Ti substituting for Co at the coincidence interface of Si-terminated CoSi2(111) with N-terminated WC-type TaN(0001), one solute atom per 0.86 nm², matched at 7:12 surface cells, rotated by 10.9°, TaN strained by -2.2% and -2.2%
functional: r2SCAN meta-GGA
remark: this method missed its lab check; an idealized interface, with no sites tried inside the TaN; a lower structure may exist; the clean interface may be only metastable; the conductor would break within itself first; the fracture surfaces are metastable
change in Griffith work of interfacial separation per solute atom (Rice-Wang, negative if embrittling), solute on the TaN fracture surface: -1.12 eV
change in work of separation per unit area, solute on the TaN fracture surface: -0.21 J/m²